DFT results

Formula	Symmetry	System	Theory	Remark	Result
Pb<sub>4</sub>Sn<sub>2</sub>P<sub>2</sub>O<sub>13</sub>	Imm2	-	PBEsol	-	directionally averaged hole effective mass (harmonic mean) 0.863 m_0
HfTi<sub>2</sub>SiO<sub>8</sub>	C2/m	+2% biaxial strain in the (001) plane	mBJ	-	directionally averaged hole effective mass (harmonic mean) 2.638 m_0
NaLiNb2O6	R3	+2.25% shear strain between [0001] and [11-20]	PBE	-	directionally averaged hole effective mass (harmonic mean) 2.858 m_0; elastic strain energy 0.617 meV per atom; σ<sub>shear</sub> 0.763 GPa
Ga<sub>6</sub>P<sub>5</sub>As	P-4m2	+1% uniaxial strain along [100], other dimensions held	revPBE	-	directionally averaged hole effective mass (harmonic mean) 0.203 m_0
TiSiO<sub>4</sub>	P2	-1.2% uniaxial strain along [010]	PBEsol	doubtful	directionally averaged hole effective mass (harmonic mean) 1.986 m_0
Ge<sub>4</sub>N<sub>4</sub>OS	Cm	+2% uniaxial strain along [010]	r2SCAN	doubtful	directionally averaged hole effective mass (harmonic mean) 2.078 m_0
Ba<sub>4</sub>P<sub>2</sub>FCl	C2/m	-	PBE+D4	doubtful	directionally averaged hole effective mass (harmonic mean) 1.446 m_0
Pb<sub>3</sub>ZrTi<sub>2</sub>O<sub>9</sub> (lead zirconium titanium oxide)	Pm	-	PBEsol	doubtful	directionally averaged hole effective mass (harmonic mean) 0.513 m_0
h-BN	P63/mmc	+1.6% uniaxial strain along [1-100]	LDA	doubtful	directionally averaged hole effective mass (harmonic mean) 0.942 m_0
MgSnO<sub>2</sub> (magnesium tin oxide)	P4mm	-	PBE+D3(BJ)	doubtful	directionally averaged hole effective mass (harmonic mean) 1.691 m_0
BaSrTi<sub>2</sub>O<sub>6</sub> (barium strontium titanium oxide)	P4/mmm	+1.5% shear strain between [110] and [001]	PBEsol	doubtful	directionally averaged hole effective mass (harmonic mean) 1.146 m_0
Ga<sub>7</sub>P<sub>2</sub>As<sub>5</sub>	R3m	-	LDA	-	directionally averaged hole effective mass (harmonic mean) 0.106 m_0